Calculated properties

CoGa2VTe6 [No. 7]; r2SCAN+rVV10; net moment: 0.00 μB per atom
NbFe2Au7 [P4/nmm]; r2SCAN (remark: the magnetic order is undecided); net moment: 0.50 μB per atom
W10O3N15 [No. 156]; HSE06; net moment: 0.00 μB per atom
L12 MnNi3 [Pm-3m]; r2SCAN; net moment: 1.39 μB per atom [measured: saturation moment per atom 1.015 μB (ordered, annealed 3 weeks at 470 C, extrapolated to infinite field and 0 K, specific magnetization)]